DFT results

formula & space group & case & method & remark & direct multiphonon electron capture cross-section at room temperature, charge state -1 [cm²] \\
\hline
monoclinic HfO2 & P21/c & Sc on Hf's site next to interstitial H, net spin 1 μB at charge -1 and 0 μB at charge -2 & HISS + one-dimensional multiphonon theory with HSE06 coupling & one charge is never the lowest (negative U); the pair isn't bound at some charges; one vibration describes it poorly; the carrier changes its orbital on the way; from an extrapolated curve; such values missed their lab check badly, and real capture can be far faster & 4.6e-19 \\